First-principles data

HISS gives FePd₂Ni₆ in #12 a D(E) averaged from about 0.2 eV below to about 0.2 eV above EF of 0.280 states/eV per atom, a spin polarization around the Fermi energy of -28.62 % and a largest atomic spin magnetic moment of 3.491 Bohr magnetons.
rev-vdW-DF2 predicts that the (100) surface of Ba2Y2Bi2S in I4/mmm (7.7 Å film) has a D(E) averaged from about 0.2 eV below to about 0.2 eV above EF of 0.753 states/eV per atom.
r2SCAN meta-GGA gives a (110) film of MoRu3Si2 (about 8 Å thick (on the ordered crystal's own axes)) a D(E) averaged from about 0.2 eV below to about 0.2 eV above EF of 0.487 states/eV per atom.
r²SCAN+SOC gives the (112̄0) face of Hf₄AlC₂Se in #187 (5.0 Å film) a D(E) averaged from about 0.2 eV below to about 0.2 eV above EF of 0.583 states/eV per atom.
r²SCAN+D3(BJ)-ATM predicts that the (100) face of ScCuB in #63 (3.4 Å film) has a D(E) averaged from about 0.2 eV below to about 0.2 eV above EF of 0.975 states/eV per atom.
r2SCAN meta-GGA predicts that the (001) surface of Cr2As in P4/nmm (12.4 Å film) has a D(E) averaged from about 0.2 eV below to about 0.2 eV above EF of 0.902 states/eV per atom, a spin polarization around the Fermi energy of 57.83 % and a largest atomic spin magnetic moment of 3.879 Bohr magnetons.
HSE12 gives the (10-10) surface of TiCu2 in P63/mmc (12.5 Å film) a D(E) averaged from about 0.2 eV below to about 0.2 eV above EF of 0.334 states/eV per atom, a spin polarization around the Fermi energy of -8.87 % and a largest atomic spin magnetic moment of 1.591 Bohr magnetons.
HISS gives the (101̄0) face of IrAl₂ in #189 (6.1 Å film) (remark: doubtful) a D(E) averaged from about 0.2 eV below to about 0.2 eV above EF of 0.336 states/eV per atom.